First-principles data

Within r2SCAN, Ca2 In1 Rh2 [Immm, no. 71] is found to have a real part of the dielectric function at 633 nm of -0.81 and an ε2 at 633 nm of 14. Within r2SCAN+U, F3 Fe1 Na2 O4 S1 [P2₁/m, no. 11] is found to have a hole effective mass at 18° from the a axis of 5.9 m_0, a hole effective mass mh* at 18° from the (001) normal of 14 m_0 and a mh* (∥ b) of 14 m_0. LaAu3F12 [R-3c] was studied in r2SCAN, where its formation energy relative to the convex hull equals 0.0 meV per atom, its energy of cohesion equals 3.57 eV/atom, its crystallographic density Dx equals 5.98 g cm⁻³ and its formation energy with SOC equals -2.043 eV/atom. Within r2SCAN, Al5 Cr1 Zr1 [P4/mmm, no. 123] is found to have a magnetic moment per atom of 0.36 μ_B/atom. Cu1 Sb2 Sr6 [P-62m, no. 189] was studied in r2SCAN+rVV10, where its shear modulus G equals 18.1 GPa, its elastic modulus equals 45.0 GPa, its Poisson's ratio equals 0.24, its crystallographic density Dx equals 4.26 g cm⁻³, its incompressibility K equals 28.8 GPa and its Ranganathan–Ostoja-Starzewski anisotropy index equals 0.07. Within r2SCAN, Co1 Pd1 Ti2 [P4/mmm, no. 123] is found to have an interband part of Im ε(ω) at a photon energy of 0.5 eV of 69, an interband part of Im ε(ω) at a photon energy of 0.75 eV of 50, an interband part of Im ε(ω) at a photon energy of 1 eV of 29, an interband part of Im ε(ω) at a photon energy of 1.25 eV of 22, an interband part of Im ε(ω) at a photon energy of 1.5 eV of 18 and an interband part of Im ε(ω) at a photon energy of 2 eV of 11. Within r2SCAN, As2 Sc3 Te1 [P6₃/mmc, no. 194] is found to have a real part of the dielectric function at 633 nm of 6.9 and an ε2 at 633 nm of 8.0. Within r2SCAN+rVV10, La3 P1 Se2 [C2/m, no. 12] is found to have a La–P nearest-neighbor distance of 2.96 Å and a La–Se nearest-neighbor distance of 3.03 Å.